hexagonal Rb3AgO (rubidium silver oxide) (space group No. 194), element: Ag by DFT-r2SCAN → r2SCAN ω_min over optical modes at Γ and cell-doubling modes 6 cm^-1